## Mg$_{2}$AgAl [No. 63]
DFT-r2SCAN results
small-sphere absorption in water over the 400–700 nm range: 8.4 μm²/μm³
small-sphere absorption in water over the 700–1350 nm range: 2.6 μm²/μm³

## FeRuPtAl [F-43m]
DFT-r2SCAN results
small-sphere absorption in water over the 400–700 nm range: 9.7 μm²/μm³
small-sphere absorption in water over the 700–1350 nm range: 4.4 μm²/μm³

## TaPtCu [No. 187]
DFT-r2SCAN results
small-sphere absorption in water over the 400–700 nm range: 9.2 μm²/μm³
small-sphere absorption in water over the 700–1350 nm range: 6.9 μm²/μm³

## Sc$_{4}$SiTe$_{2}$Se [No. 10]
DFT-r2SCAN results
small-sphere absorption in water over the 400–700 nm range: 16 μm²/μm³
small-sphere absorption in water over the 700–1350 nm range: 8.9 μm²/μm³

## MgCu$_{2}$In [No. 225]
DFT-r2SCAN results
small-sphere absorption in water over the 400–700 nm range: 9.0 μm²/μm³
small-sphere absorption in water over the 700–1350 nm range: 6.9 μm²/μm³

## Ca$_{7}$Ni$_{4}$Si$_{13}$ [No. 83]
DFT-r2SCAN results
small-sphere absorption in water over the 400–700 nm range: 14 μm²/μm³
small-sphere absorption in water over the 700–1350 nm range: 5.2 μm²/μm³

## VMnB4 [I-4m2]
DFT-r2SCAN results
small-sphere absorption in water over the 400–700 nm range: 15 μm²/μm³
small-sphere absorption in water over the 700–1350 nm range: 4.4 μm²/μm³

## ZrCuIn [No. 189]
DFT-r2SCAN results
small-sphere absorption in water over the 400–700 nm range: 15 μm²/μm³
small-sphere absorption in water over the 700–1350 nm range: 4.6 μm²/μm³

## Y$_{4}$InTe$_{3}$ [No. 65]
r²SCAN+rVV10 results
small-sphere absorption in water over the 400–700 nm range: 20 μm²/μm³
small-sphere absorption in water over the 700–1350 nm range: 10 μm²/μm³

## CuAg$_{2}$ [No. 139]
DFT-r2SCAN results
small-sphere absorption in water over the 400–700 nm range: 36 μm²/μm³
small-sphere absorption in water over the 700–1350 nm range: 0.63 μm²/μm³

## ScMg$_{3}$Zr$_{2}$ [No. 12]
DFT-r2SCAN results
small-sphere absorption in water over the 400–700 nm range: 16 μm²/μm³
small-sphere absorption in water over the 700–1350 nm range: 4.4 μm²/μm³

## MnRhAl2 [P4/mmm]
DFT-r2SCAN results
small-sphere absorption in water over the 400–700 nm range: 19 μm²/μm³
small-sphere absorption in water over the 700–1350 nm range: 6.9 μm²/μm³

## La$_{2}$PdPt$_{3}$Ga$_{2}$ [No. 156]
DFT-r2SCAN results
small-sphere absorption in water over the 400–700 nm range: 20 μm²/μm³
small-sphere absorption in water over the 700–1350 nm range: 6.5 μm²/μm³

## CaAu$_{2}$Ge [No. 62]
DFT-r2SCAN results
small-sphere absorption in water over the 400–700 nm range: 18 μm²/μm³
small-sphere absorption in water over the 700–1350 nm range: 7.6 μm²/μm³

## Hf6ZnIn [P4/mmm]
DFT-r2SCAN results
small-sphere absorption in water over the 400–700 nm range: 16 μm²/μm³
small-sphere absorption in water over the 700–1350 nm range: 3.8 μm²/μm³

## Y$_{6}$Sn$_{2}$ON [No. 225]
DFT-r2SCAN results
small-sphere absorption in water over the 400–700 nm range: 19 μm²/μm³
small-sphere absorption in water over the 700–1350 nm range: 7.1 μm²/μm³

## Sr$_{2}$SnBi$_{2}$ [No. 127]
r²SCAN+rVV10 results
small-sphere absorption in water over the 400–700 nm range: 14 μm²/μm³
small-sphere absorption in water over the 700–1350 nm range: 10 μm²/μm³

## Mg$_{3}$Pd$_{7}$ [No. 12]
DFT-r2SCAN results
small-sphere absorption in water over the 400–700 nm range: 19 μm²/μm³
small-sphere absorption in water over the 700–1350 nm range: 5.4 μm²/μm³

## YFe$_{4}$Al [No. 216]
DFT-r2SCAN results
small-sphere absorption in water over the 400–700 nm range: 17 μm²/μm³
small-sphere absorption in water over the 700–1350 nm range: 5.8 μm²/μm³

## Y$_{3}$As$_{2}$Se [No. 164]
DFT-r2SCAN results
small-sphere absorption in water over the 400–700 nm range: 7.5 μm²/μm³
small-sphere absorption in water over the 700–1350 nm range: 19 μm²/μm³

## AgAu$_{5}$Si [No. 123]
DFT-r2SCAN results
small-sphere absorption in water over the 400–700 nm range: 24 μm²/μm³
small-sphere absorption in water over the 700–1350 nm range: 2.9 μm²/μm³

## Y6ZnTe3S2 [C2/m]
r²SCAN+rVV10 results
small-sphere absorption in water over the 400–700 nm range: 21 μm²/μm³
small-sphere absorption in water over the 700–1350 nm range: 11 μm²/μm³

## YbCuGa$_{3}$ [No. 12]
DFT-r2SCAN results
small-sphere absorption in water over the 400–700 nm range: 15 μm²/μm³
small-sphere absorption in water over the 700–1350 nm range: 6.0 μm²/μm³

## AgMnCr$_{4}$S$_{8}$ [No. 216]
DFT-r2SCAN results
small-sphere absorption in water over the 400–700 nm range: 8.8 μm²/μm³
small-sphere absorption in water over the 700–1350 nm range: 2.6 μm²/μm³

## Sc$_{5}$RhPd$_{2}$ [No. 55]
DFT-r2SCAN results
small-sphere absorption in water over the 400–700 nm range: 19 μm²/μm³
small-sphere absorption in water over the 700–1350 nm range: 5.5 μm²/μm³

## CaZr$_{2}$Pt$_{2}$ [No. 139]
DFT-r2SCAN results
small-sphere absorption in water over the 400–700 nm range: 20 μm²/μm³
small-sphere absorption in water over the 700–1350 nm range: 7.4 μm²/μm³

## Zr2TiNiIr2Al3 [Amm2]
DFT-r2SCAN results
small-sphere absorption in water over the 400–700 nm range: 12 μm²/μm³
small-sphere absorption in water over the 700–1350 nm range: 3.4 μm²/μm³

## Ti4IrAl [C2/m]
DFT-r2SCAN results
small-sphere absorption in water over the 400–700 nm range: 12 μm²/μm³
small-sphere absorption in water over the 700–1350 nm range: 3.4 μm²/μm³

## CaCoSn$_{3}$ [No. 107]
DFT-r2SCAN results
small-sphere absorption in water over the 400–700 nm range: 14 μm²/μm³
small-sphere absorption in water over the 700–1350 nm range: 4.2 μm²/μm³

## Sr$_{4}$MgRh$_{3}$O$_{12}$ [No. 229]
DFT-r2SCAN results
small-sphere absorption in water over the 400–700 nm range: 30 μm²/μm³
small-sphere absorption in water over the 700–1350 nm range: 15 μm²/μm³

## RhGe$_{2}$Te$_{2}$Se$_{2}$ [No. 12]
r²SCAN+rVV10 results
small-sphere absorption in water over the 400–700 nm range: 12 μm²/μm³
small-sphere absorption in water over the 700–1350 nm range: 6.1 μm²/μm³

## La6Pd13Zn4 [Im-3m]
DFT-r2SCAN results
small-sphere absorption in water over the 400–700 nm range: 17 μm²/μm³
small-sphere absorption in water over the 700–1350 nm range: 5.2 μm²/μm³